Computed values

Formula, Space group, System, Theory, Remark, Work function [eV]
La6 O2 Sn3(101) surface, #139, 4.8 Å thick film, r²SCAN, -, 2.35
Ba2 Pd1 Sr1(010) surface, #71, 6.1 Å thick film, HSE06, -, 2.25
Mn1 Ni1 Se2(10-10) surface, #164, 6.3 Å thick film, BLYP, doubtful, 4.74
Al4 Pt1 Ru1(11-20) surface, #166, 4.1 Å thick film, BEEF-vdW, -, 4.54
MgCu2Zn4, R-3m, "(0001) surface, 6.2 Å film", r²SCAN, -, 4.30
Al3 Cu1(11-20) surface, #166, 4.2 Å thick film, GGA-PBEsol, -, 4.41
B2 zirconium cobalt(110) surface, -, 6.7 Å thick film, r²SCAN, not the ground state, 3.94
SrAgVTe3, P21/m, "(010) surface, 6.3 Å film", GGA-PBEsol, -, 3.72
Ta3Al, Cmcm, "(001) surface, 9.3 Å film", optB88-vdW, -, 5.05
Au6GeBi2, P-3m1, "(0001) surface, 11.6 Å film", HSE03, -, 4.83
Nb1 Sn1 Ta1(110) surface, #107, 12.4 Å thick film, HSEsol, -, 4.41
Fe3 Mn2 Pd1(010) surface, #12, 5.3 Å thick film, r²SCAN, doubtful, 4.30
Al1 Co1 Hf1 Ru1(110) surface, #216, 4.3 Å thick film, r²SCAN, -, 4.34
Al2 Ga1 V5(100) surface, #139, 3.7 Å thick film, HSE06, -, 4.39
Ni4 P2 Sr1(001) surface, #136, 8.7 Å thick film, r²SCAN, -, 3.52
ordered ZrIn0.5Al0.5(110) surface, #123, 6.5 Å thick film, r2SCAN+rVV10, -, 3.88
Ni2 W1(110) surface, #71, 4.2 Å thick film, r²SCAN, -, 4.91
Pt5Ni4, -, "(001) film, about 8 Å thick ({210} on the underlying cubic axes), with Au for the outermost Ni", LDA, -, 5.14
In2Cu2Sn, C2/c, "(001) surface, 5.7 Å film", HSEsol, -, 4.41
Cu1 Sr1, -, "(11-20)-oriented film, thickness ~8 Å, Au replacing the outermost Cu atoms", HSEsol, doubtful: this k-mesh is coarse for a metal, 2.92
Ti2TaMn3, P4/mmm, "(110) surface, 6.3 Å film", GGA-PBEsol, -, 4.70
ordered ZrS0.5Se1.5, -, "As(Se) (site 3 of 3) in a sheet, substituted fraction x = 1/18", HSE06, "doubtful: the k-mesh, or the interpolation on it, may be too coarse", 6.07
Al5 Co4 Si1(010) surface, #12, 5.9 Å thick film, r²SCAN, -, 4.73
Ag1 Mg3 Y3 Zn2(10-10) surface, #189, 12.9 Å thick film, LDA, -, 2.63